AlOF (P41212) by r2SCAN -> electron effective mass in the ab plane 0.47 m0, electron mass parallel to the c-axis 0.43 m0
lutetium pyrosilicate (P2$_{1}$/c) by r2SCAN -> b-axis electron effective mass 0.47 m0, electron effective mass at 25° from the c axis 0.47 m0, electron effective mass at 25° from the normal to the bc plane 0.49 m0
Al2CS (P-4m2) by r2SCAN -> electron effective mass in the ab plane 0.28 m0, electron mass parallel to the c-axis 0.29 m0
GdAgO$_{2}$ (P6$_{3}$/mmc) by r2SCAN -> electron effective mass in the ab plane 0.90 m0, electron mass parallel to the c-axis 0.43 m0